First-principles data

compound  space group  system  method  remark  result
CuMg7O8  P4/mmm  -  r2SCAN  -  lattice constant a 4.194 Å; unit-cell edge length c 8.440 Å
Ga3Al3As2Sb4  C222  -  HSE06  -  N(E) within ~0.4 eV of E_F 0.308 states/eV per atom
BaLaAsSe  R3m  -  PBEsol  -  bulk modulus K 52 GPa
Cd6SSe5 (10-10) surface  P31m  slab thickness = 12.8 Å  PBEsol  -  electron affinity (EA) 4.5 eV
NiCoLa2O6 (11-20) surface  R-3  slab thickness = 10.9 Å  vdW-DF-cx  doubtful  E_vac − E_F 5.2 eV
wurtzite-stannite SnHgAg2S4  -  Bi-for-Sn substitution, 1 of 4 replaced  PBEsol  -  energy of substitution 1.3 eV
WCo2Si2  I4/mmm  -  PBEsol  -  atomic volume 12 A^3/atom
MoWTa4  P4/mmm  -  r2SCAN  -  lattice constant a 3.236 Å; unit-cell edge length c 9.841 Å; mass per unit volume 16.17 g/cm³; average distance from each atom to its closest neighbor 2.776 Å; minimum atomic pair distance r_min 2.771 Å
Ba2PI  R-3m  -  PBEsol  -  E_form -1.5 eV per atom
SnNb2Hf (1 0 0) surface  P21/m  slab thickness = 4.2 Å  r2SCAN  -  E_vac − E_F 4.0 eV
Cd8S7Se  Pmm2  -  r2SCAN  -  lattice constant a 4.180 Å; unit-cell edge length b 8.362 Å; unit-cell edge length c 11.81 Å
beta-GaS  P63/mmc  Ge substituting for Ga, 1 in 16  PET-OMat-S+D3(BJ) (machine-learned potential)  -  energy of substitution 1.2 eV
In3Ga5Se6S2  P3m1  neutral In vacancy (site 1 of 3), 48-atom cell, from the pure elements  HSE06+D3(BJ)  doubtful: it includes the strain energy of another functional's geometry  formation enthalpy 2.8 eV
GaNiCr4S8  I-4m2  -  r2SCAN+rVV10  doubtful: the run may have ended in a false, metastable or unconverged electronic or spin state  N(E) within ~0.4 eV of E_F 0.250 states/eV per atom; spin polarization near the Fermi level -81.09 %
ZrSSe (0 1 0) surface  Pnma  slab thickness = 5.8 Å  HSE06  -  average distance from each atom to its closest neighbor 2.560 Å; height difference between the highest and lowest nuclei in the film 4.522 Å; minimum atomic pair distance r_min 2.499 Å
SnGa2Te (1 1 0) surface  I-42d  slab thickness = 6.5 Å  r2SCAN+SOC  doubtful: it includes the strain energy of another functional's geometry  surface energy σ 0.5 J/m²
Sn5Ge5Si2  P3m1  Sb-for-Ge substitution (site 1 of 5), 1 of 15 replaced  r2SCAN  doubtful  energy of substitution 0.6 eV
Bi2Ag2Ba  P-1  In-for-Ag substitution (6-fold site), 1 of 12 replaced  PBEsol  -  N(E) within ~0.4 eV of E_F 0.262 states/eV per atom
VNbO4  Pbcn  (010) surface, 5.7 Å film  PET-OMat-S (machine-learned potential)  -  surface energy σ 0.8 J/m²
AlIn4Ti5 (1 0 1) surface  P4/mmm  slab thickness = 5.8 Å  r2SCAN+SOC  doubtful: it includes the strain energy of another functional's geometry  surface energy σ 1.8 J/m²
Mo3W2Nb2C7  P3m1  -  MACE-MPA-0 (machine-learned potential)  -  Hill shear modulus 149.1 GPa; Young's modulus E in the Hill approximation 396.3 GPa; C11 592.2 GPa; C12 263.7 GPa; C13 262.0 GPa; C33 722.6 GPa
GeSi11  P31m  neutral Ge-on-Si antisite (site 4 of 5), 36-atom cell, Si-rich  mBEEF  doubtful: it includes the strain energy of another functional's geometry  formation enthalpy -0.2 eV
Ga4CaO7  C2/c  C-for-O substitution (site 2 of 4), 7.14% C doping  GW (G₀W₀@r2SCAN)  -  theoretical largest energy gap near the Fermi level 4.146 eV; theoretical electronic gap between occupied and empty levels 4.146 eV
Cs2K2ZnSb2  R-3m  neutral Zn vacancy, 28-atom cell, from the pure elements  PET-OMat-S (machine-learned potential)  -  formation enthalpy 1.2 eV